First-principles data

1. bare Mo(110), surface Mo atom (bonded to 10 Mo, and to Si of the adsorbate; 0.1 Å above the adsorbate-free surface's top heavy atom) beside the adsorbed product of the step SiH2* → SiH* + H* (earlier: SiH4 dissociates at its bond to H, then the fragment gives H to the face), coverage 0.89 per nm²: PBEsol ΔSCF on r2SCAN+rVV10 geometries (remark: its lab check passed, but had no case like this; the product may have lower forms) Mo 3d5/2 core-level binding energy relative to EF (calibrated against one experimental peak) 227.76 eV, molybdenum 3d5/2 core-electron binding energy shift (ΔCEBE) from the same level in the substrate -0.14 eV